compound; space group; system; theory; remark; result
macedonite (lead titanium oxide); -; Li(i) center; r2SCAN meta-GGA; -; Bader charge of the Li atom in charge state +1 0.87 e
Ga7AlAs8; F-43m; Li on Al's site, an ordered alloy; r2SCAN meta-GGA; -; Bader charge of the Li atom in charge state -2 0.84 e
Ga3AlP4; P-43m; Li on Ga's site, an ordered alloy; r2SCAN meta-GGA; -; "Bader charge of the Li atom in charge state -1 0.85 e; Bader charge of the Li atom in charge state -2 0.85 e"
zinc-blende BP; F-43m; Li on B's site; r2SCAN meta-GGA; this charge state isn't settled; Bader charge of the Li atom in charge state 0 0.79 e